LDA on r²SCAN+rVV10 geometries gives La in place of Hf paired with a vacancy of O at the 180° domain wall on (010) in polar orthorhombic (Pca21) HfO2 (with the tetragonal pattern kept and the polar layers in register, charge +1, defect at (0, 0, 0) and (-0.25, -0.25, 0.25) of the non-polar parent's cell, 3-fold O site, one defect per 53 Å² of wall, wall moving with oxygen staying in its cation tetrahedron) (remark: not checked against measurements) a DW migration barrier, defect-free, same wall area of 0.191 eV.

ωB97M-V//ωB97X-D3(BJ) gives gaseous TiCl(OH)2 (name: chlorodihydroxotitanium) (remark: a ground state's spin is unsure) an energy of the relaxed anion relative to the anion at the neutral geometry of -0.27 eV.

harmonic transition-state theory on RPBE//rev-vdW-DF2 gives Cl atom transfer from adsorbed TaCl2 to the Si-terminated TaSi2(10-12) surface, leaving TaCl* a log10(k_1/s⁻¹), forward step, T = 200 °C of 12.0, a log10(k_1/s⁻¹), forward step, T = 300 °C of 12.1, a log10(k_1/s⁻¹), forward step, T = 400 °C of 12.2 and a log10 of the reverse reaction rate per site in s⁻¹ at unit coverages and 300 °C of 10.8.

GGA-PBEsol predicts that interstitial H at the Σ5 (310)[001] symmetric tilt grain boundary in fluorite CoSi2 (one solute atom per 0.89 nm²) (remark: not checked against measurements; the fracture surfaces are metastable) has a Rice-Wang change in work of separation per solute atom, solute at its most stable site on either fracture surface (negative if embrittling) of -0.47 eV.